Q: What does r²SCAN+D4 give for tetragonal Cu<sub>2</sub>TaS<sub>4</sub> in #121?
A: The crystal density is 4.77 g/cc, the energy above the lowest-energy combination of other phases is 100 meV/atom and the D(E<sub>F</sub>) is 0.49 per eV per atom.

Q: What does r²SCAN give for rhombohedral BaLaS<sub>2</sub> in #166?
A: The crystal density is 4.92 g/cc, the energy above the lowest-energy combination of other phases is 31 meV/atom, the cohesive energy (E<sub>coh</sub>) is 5.37 eV per atom and the D(E<sub>F</sub>) is 0.42 per eV per atom.

Q: What does r²SCAN give for monoclinic CaAl<sub>2</sub>O<sub>4</sub> in #11?
A: The crystal density is 3.48 g/cc, the energy above the lowest-energy combination of other phases is 13 meV/atom and the cohesive energy (E<sub>coh</sub>) is 6.26 eV per atom.
In experiments on CaAl2O4 (orthorhombic), the density is 2.98 g/cm³ (single crystal).

Task: estimate the r²SCAN0 result for MgAl15Hf7O36(PO4) in Pm.
Answer: crystal density 5.55 g/cc

Q: What does r²SCAN give for tetragonal KSn<sub>2</sub>I<sub>4</sub>Br in #140?
A: The crystal density is 4.75 g/cc, the energy above the lowest-energy combination of other phases is 18 meV/atom and the cohesive energy (E<sub>coh</sub>) is 2.59 eV per atom.

Q: What does r²SCAN+rVV10 give for trigonal CaCd<sub>2</sub>P<sub>2</sub> in #164?
A: The crystal density is 4.92 g/cc, the energy above the lowest-energy combination of other phases is -110 meV/atom and the cohesive energy (E<sub>coh</sub>) is 3.12 eV per atom.
As measured, it has a density of 4.87 g/cm³ (CaAl2Si2 type, X-ray density, X-ray diffraction).

Task: estimate the r²SCAN result for orthorhombic Sc<sub>2</sub>ZnTe in #63.
Answer: crystal density 5.21 g/cc, energy above the lowest-energy combination of other phases 61 meV/atom, cohesive energy (E<sub>coh</sub>) 3.76 eV per atom and D(E<sub>F</sub>) 0.67 per eV per atom

Task: estimate the r²SCAN result for tetragonal TbZnAsO in #129.
Answer: crystal density 7.58 g/cc and energy above the lowest-energy combination of other phases -45 meV/atom

Q: What does r²SCAN give for orthorhombic Zr<sub>3</sub>SnN in #63?
A: The crystal density is 7.35 g/cc, the energy above the lowest-energy combination of other phases is -8 meV/atom, the cohesive energy (E<sub>coh</sub>) is 6.17 eV per atom and the D(E<sub>F</sub>) is 0.39 per eV per atom.

Q: What does r²SCAN give for rhombohedral Ba<sub>2</sub>AlTaO<sub>6</sub> in #166?
A: The crystal density is 7.16 g/cc, the energy above the lowest-energy combination of other phases is 37 meV/atom and the cohesive energy (E<sub>coh</sub>) is 6.51 eV per atom.

Q: What does r²SCAN give for orthorhombic Cr<sub>4</sub>AlB<sub>4</sub> in #71?
A: The crystal density is 5.80 g/cc, the energy above the lowest-energy combination of other phases is -10 meV/atom, the cohesive energy (E<sub>coh</sub>) is 5.12 eV per atom and the D(E<sub>F</sub>) is 0.32 per eV per atom.

Task: estimate the r²SCAN result for brown phase BaNd<sub>2</sub>CuO<sub>5</sub>.
Answer: crystal density 7.19 g/cc and energy above the lowest-energy combination of other phases -25 meV/atom

Task: estimate the r²SCAN result for monoclinic Ag<sub>2</sub>Ge<sub>5</sub>O<sub>8</sub> in #14.
Answer: crystal density 6.34 g/cc, cohesive energy (E<sub>coh</sub>) 4.55 eV per atom and D(E<sub>F</sub>) 0.055 per eV per atom

Q: What does r²SCAN+rVV10 give for rhombohedral Ag<sub>2</sub>SiTeO<sub>6</sub> in #146?
A: The crystal density is 6.41 g/cc, the energy above the lowest-energy combination of other phases is 50 meV/atom and the cohesive energy (E<sub>coh</sub>) is 4.43 eV per atom.

Q: What does vdW-DF3-opt2 give for hexagonal AlGeTe in #186?
A: The crystal density is 4.46 g/cc and the energy above the lowest-energy combination of other phases is -30 meV/atom.

Task: estimate the r²SCAN result for cubic Hf<sub>26</sub>Co in #197.
Answer: crystal density 13.22 g/cc, energy above the lowest-energy combination of other phases 82 meV/atom and D(E<sub>F</sub>) 0.82 per eV per atom